{"formula": "amorphous SiO₂ film surface with an areal OH density of 4.1/nm²", "case": "reaction [C4H10O3P]* + Mo(CO)6 → [C4H10O3P]Mo(CO)5* + CO at a full inhibitor layer of butylphosphonic acid (bound by BuPO3H2 + OH* → PC4H10O3* + H2O; 3.4 per nm²), 1.45 nm² surface unit cell, gas-phase pressure of 10 Pa", "xc": "transition-state theory on HSE06-D3(BJ)//r²SCAN+rVV10", "remark": "not checked against measurements; an unconfirmed saddle; one patch of a glass that a learned potential made; the slab has a lower form; with estimated vibrations", "Arrhenius activation energy at 250 °C, relative to the adsorbed state [eV]": 1.39, "log10 of the first-order rate constant for reaction of the adsorbed species, in s⁻¹, at 250 °C": -0.4, "log kb (base 10, backward reaction, s⁻¹) at 250 °C": 11.0, "log10 of the reaction probability at 250 °C": -11.0}
{"formula": "β-Si3N4(0001) with 6.0 OH and 6.0 NH per nm²", "case": "reaction O-H* + Hf(NO3)4 → O-Hf(NO3)3* + HNO3, 1.50 nm² cell, gas at 10 Pa", "xc": "transition-state theory on optB88-vdW//r²SCAN+rVV10", "remark": "r2SCAN+rVV10 missed its lab check on sticking probabilities; includes a surface proton's move; the slab has a lower form", "Arrhenius activation energy at 250 °C, relative to the adsorbed state [eV]": 1.01, "log10 of the first-order rate constant for reaction of the adsorbed species, in s⁻¹, at 250 °C": 2.4}